AlClI(a) → AlCl(a) + I(a) on IrAl(110)-Al/Ir
functional: harmonic transition-state theory on optB88-vdW//rev-vdW-DF2
remark: the same calculation in rev-vdW-DF2 missed its lab check on barriers; DFT didn't follow the whole path
base-10 logarithm of the forward reaction rate constant in s⁻¹ at 200 °C: 10.2
base-10 logarithm of the forward reaction rate constant in s⁻¹ at 300 °C: 10.6
base-10 logarithm of the forward reaction rate constant in s⁻¹ at 400 °C: 10.8
log10 of the site-normalized backward rate constant in s⁻¹ at unit coverages, 300 °C: 6.8

reaction Mo(PhEt)* → Mo(cyclo[C(CHCH3)CHCHCHCHCH])* + H* on Mo(111), PhEt: ethylbenzene
functional: harmonic transition-state theory on r²SCAN+rVV10//rev-vdW-DF2
remark: the same calculation in rev-vdW-DF2 missed its lab check on barriers
base-10 logarithm of the forward reaction rate constant in s⁻¹ at 200 °C: 9.3
base-10 logarithm of the forward reaction rate constant in s⁻¹ at 300 °C: 9.7
base-10 logarithm of the forward reaction rate constant in s⁻¹ at 400 °C: 10.1
log10 of the site-normalized backward rate constant in s⁻¹ at unit coverages, 300 °C: 6.5

reaction Ir(EtCp)(cod)* → Ir(cyclo[CCH2CH2CHCHCH2CH2CH])(EtCp)* + H* on Ir(111) precovered with 5.0 O per nm², 1.61 nm² cell, cod: 1,5-cyclooctadiene
functional: harmonic transition-state theory on RPBE//rev-vdW-DF2
remark: the barrier may be too high, as the path starts above the reactants' lowest state; may be too fast, as any rise to the separated fragments isn't counted
base-10 logarithm of the forward reaction rate constant in s⁻¹ at 200 °C: -1.9
base-10 logarithm of the forward reaction rate constant in s⁻¹ at 300 °C: 0.7
base-10 logarithm of the forward reaction rate constant in s⁻¹ at 400 °C: 2.6

reaction Mo(CH3C(CH2)(CH3)N)((CH3)3CN)(N(CH3)2)2* → Mo((CH3)3CN)(N(CH3)2)2* + CH3C(CH2)(CH3)N* on Si-terminated hexagonal MoSi2(10-11)
functional: harmonic transition-state theory on rev-vdW-DF2
remark: this method missed its lab check on barriers; the saddle has no imaginary mode on a rigid slab; the barrier may be too low, as DFT didn't follow the whole path
base-10 logarithm of the forward reaction rate constant in s⁻¹ at 200 °C: 4.2
base-10 logarithm of the forward reaction rate constant in s⁻¹ at 300 °C: 6.0
base-10 logarithm of the forward reaction rate constant in s⁻¹ at 400 °C: 7.3
log10 of the site-normalized backward rate constant in s⁻¹ at unit coverages, 300 °C: -0.6

elementary step BH* → B* + H* on F/Rh(111) (F precoverage 13.9 nm⁻²), slab cell with a surface area of 1.01 nm²
functional: harmonic transition-state theory on RPBE//rev-vdW-DF2
remark: an adsorbed state may be short-lived; only an estimate, as no saddle converged
base-10 logarithm of the forward reaction rate constant in s⁻¹ at 200 °C: -9.9
base-10 logarithm of the forward reaction rate constant in s⁻¹ at 300 °C: -5.9
base-10 logarithm of the forward reaction rate constant in s⁻¹ at 400 °C: -3.1

reaction Ti(CH3)* + H* → Ti* + CH4* on Si-terminated C49-TiSi2(021) (axes a < c < b)
functional: harmonic transition-state theory on r²SCAN+rVV10//rev-vdW-DF2
remark: the same calculation in rev-vdW-DF2 missed its lab check on barriers; the saddle is only one stage's, and another may be higher; DFT didn't follow the whole path
log10 of the site-normalized forward rate constant in s⁻¹ at unit coverages, 200 °C: 3.1
log10 of the site-normalized forward rate constant in s⁻¹ at unit coverages, 300 °C: 5.1
log10 of the site-normalized forward rate constant in s⁻¹ at unit coverages, 400 °C: 6.4
log10 of the site-normalized backward rate constant in s⁻¹ at unit coverages, 300 °C: 6.1

CH3CNC* + O* → CH2CNC* + OH* on Ru(10-15)
functional: harmonic transition-state theory on r²SCAN+rVV10//rev-vdW-DF2
remark: the same calculation in rev-vdW-DF2 missed its lab check on barriers
log10 of the site-normalized forward rate constant in s⁻¹ at unit coverages, 200 °C: -4.3
log10 of the site-normalized forward rate constant in s⁻¹ at unit coverages, 300 °C: -1.3
log10 of the site-normalized forward rate constant in s⁻¹ at unit coverages, 400 °C: 0.8
log10 of the site-normalized backward rate constant in s⁻¹ at unit coverages, 300 °C: 1.3

Al(Me-amd)(C2H5)2* dissociation into Al(Me-amd)(C2H5)* and C2H5* on Al/Rh-terminated RhAl(110), Me-amd: N,N'-dimethylacetamidinate
functional: harmonic transition-state theory on rev-vdW-DF2
remark: this method missed its lab check on barriers
base-10 logarithm of the forward reaction rate constant in s⁻¹ at 200 °C: 11.1
base-10 logarithm of the forward reaction rate constant in s⁻¹ at 300 °C: 11.4
base-10 logarithm of the forward reaction rate constant in s⁻¹ at 400 °C: 11.7
log10 of the site-normalized backward rate constant in s⁻¹ at unit coverages, 300 °C: 7.1
reactive sticking coefficient at 300 °C (log10): 0.0